Within r2SCAN, Sc3YN2 [P63/mmc] (+1.2% biaxial strain in the (0001) plane) is found to have a N(E) within ~0.4 eV of EF of 0.751 states/eV per atom, an E_strain of 3.962 meV per atom and a mean in-plane stress σ∥ (positive = tensile) of 3.071 GPa.

Within vdW-DF3-opt1, GaAl4As4Sb [#119] is found to have an orientationally averaged effective hole mass (harmonic average) of 0.180 m0.

Within SevenNet-l3i5+D3(BJ) (machine-learned potential), TiSnZrS3Se3 [#146] is found to have a cell volume per atom of 22.4 Å³ per atom.

Within PBEsol+SOC, Mn4Fe2GeSi [#115] (remark: doubtful) is found to have a magnetic moment of 0.51 μB per atom.

When CuCr2S4 (spinel, Fd-3m) is measured, the saturation moment per atom is 0.714 μB (approximate value). Within optB88-vdW, CuCr2S4 [#141] is found to have a magnetic moment of 0.72 μB per atom.

Within PET-OMat-S (machine-learned potential), Pt6NiBi [P4/mmm] is found to have a cell volume per atom of 16.3 Å³ per atom.

Mn3Ni [#139] (pressurized to 2 GPa) was studied in PBEsol+DMFT, where its highest long-lived on-site d-electron moment in the paramagnetic (PM) phase equals 1.024 μ_B, its maximum instantaneous local moment of a d shell equals 2.292 μ_B and its quasi-particle mass in units of the bare band mass equals 2.134.

CrZrNbN3 [I4mm] was studied in PBEsol, where its cell volume per atom equals 10.5 Å³ per atom.

Within PET-OMat-S (machine-learned potential), Nb8Mo [#139] is found to have a frequency of the lowest Γ-point optical mode (negative values denote imaginary frequencies) of 106.9 1/cm.

Sr2NaO2I [R-3m] was studied in MGGAC, where its orientationally averaged effective hole mass (harmonic average) equals 0.684 m0.

Within HSE06, GaAuTe2 [#166] (remark: doubtful: it includes the strain energy of another functional's geometry) is found to have an enthalpy of formation of -0.12 eV per atom.

Hf2FeIr3 [#65] was studied in TM, where its theoretical Eg equals 0.00 eV.

Sr2AgO2Cl [R-3m] was studied in DD-r2SCANH, where its theoretical Eg equals 5.31 eV.

CoAuSn2 [#164] was studied in PET-OMat-S (machine-learned potential), where its Hill shear modulus equals 37.26 GPa, its Young's modulus (Voigt–Reuss–Hill average) equals 98.75 GPa, its C11 equals 132.2 GPa, its C12 equals 76.50 GPa, its C13 equals 65.13 GPa and its C33 equals 172.4 GPa.

Within RPA@r2SCAN, Ag4Sn [#166] (remark: doubtful: it includes the strain energy of another functional's geometry) is found to have an enthalpy of formation of 0.08 eV per atom.

C22H15F2O6P [#1] was studied in MGGAC (remark: doubtful), where its orientationally averaged effective hole mass (harmonic average) equals 2.510 m0.